Formula  Space group  System  Functional  Remark  Formation energy per atom [eV per atom]  lab value
chalcopyrite GaAgTe₂  -  -  DFT-HSE06  -  -0.40  formation enthalpy -119.6 kJ/mol, or -0.3099 eV/atom (298 K, EMF)
trigonal MoNb₂Se₂Te₄  #156  -  optB88-vdW  doubtful: it includes the strain energy of another functional's geometry  -0.46  -
cubic ordered Sr₀.₅Ca₀.₅Ga₂  #216  -  DFT-PBEsol  -  -0.46  -
tetragonal CuPtW  #129  -  PET-OMat-S (machine-learned potential)  -  -0.15  -
orthorhombic Pt₂Mo  #71  -  DFT (LDA)  doubtful: it includes the strain energy of another functional's geometry  -0.40  -
tetragonal BiPdMg₂  #123  -  MS-PBEl  doubtful: it includes the strain energy of another functional's geometry  -0.44  -
Ba2Ag2Zn4GaPb  C2  -  DFT-r2SCAN  -  -0.29  -
rhombohedral Mg₈N₄HF₃  #166  -  optB88-vdW  doubtful: it includes the strain energy of another functional's geometry  -1.81  -
BaCuTeO6  P312  -  SevenNet-0 (machine-learned potential)  -  -1.31  -
orthorhombic ordered PbSi₁.₅Ge₂.₅  #44  -  PET-OMAD-S (machine-learned potential)  -  0.16  -
monoclinic Sr₄AsP₃F₄  #8  -  DFT-HSE06  -  -2.42  -
monoclinic HfSbSe₄  #12  ultrathin sheet, 1-layer slab  r2SCAN+D3(BJ)  -  -0.77  -
RhAsP  P21/c  -  LAK  doubtful: it includes the strain energy of another functional's geometry  -0.55  -
monoclinic Si₈P₇N  #8  -  MS-B86bl  doubtful: it includes the strain energy of another functional's geometry  -0.06  -
rhombohedral BiSbSeTe₂  #166  -  MACE-MPA-0+D3(BJ) (machine-learned potential)  -  -0.27  -
Pb3S2Se  P21/m  -  DFT-PBEsol  -  -0.54  -
Al3InNPAs2  Pmm2  -  revTPSS  doubtful: it includes the strain energy of another functional's geometry  -0.41  -
orthorhombic Al₄Pt₇Pd₅  #38  -  DFT-HSE06  doubtful: it includes the strain energy of another functional's geometry  -0.83  -
hexagonal Ag₃Y₃Si₂Ge  #189  -  DFT (LDA)  doubtful: it includes the strain energy of another functional's geometry  -0.70  -
trigonal Mg₄BC  #156  -  rev-vdW-DF2  doubtful: it includes the strain energy of another functional's geometry  0.06  -
monoclinic Ti₃ZrS₄Se₄  #8  -  rVV10  -  -1.31  -
lithium azide (LiN₃)  #12  -  r2SCAN+rVV10  -  -0.21  formation enthalpy 10.8 kJ/mol (298 K)
TeP2O6F2  P-3  -  rev-vdW-DF2  -  -2.04  -
tetragonal CdNaK₂F₆  #87  -  DFT-HSE06  doubtful: it includes the strain energy of another functional's geometry  -2.30  -
Pb4SSe2Te  R3m  -  DFT-r2SCAN  -  -0.63  -
CsGaP  Immm  -  DFT-HSE06  doubtful: it includes the strain energy of another functional's geometry  -0.41  -
monoclinic Zn₃STe₂  #9  -  DFT-PBEsol  -  -0.52  -
monoclinic SnWS₄  #8  -  rVV10  -  -0.42  -
triclinic GaInZn₂Ag₂S₆  #1  -  SCAN  doubtful: it includes the strain energy of another functional's geometry  -0.70  -
tetragonal CoTa₄Si  #97  -  DFT-HSE06  doubtful: it includes the strain energy of another functional's geometry  -0.39  -
tetragonal HfCs₂BrCl₄I  #107  -  DFT (LDA)  doubtful: it includes the strain energy of another functional's geometry  -2.07  -
orthorhombic HgCd₂Mg₂Te₅  #44  -  r2SCAN-L  doubtful: it includes the strain energy of another functional's geometry  -0.63  -